| crystal | symmetry | theory | oxygen electric field gradient (V_zz) [×10²¹ V/m²] | asymmetry parameter of the electric field gradient at O | O NQCC (absolute value) [MHz] | O NQR frequency ν_NQR (highest line) [MHz] |
|---|---|---|---|---|---|---|
| Sr3LiSbO6 | R-3c | DFT (r2SCAN) | 6.79 | 0.10 | 4.20 | 1.26 |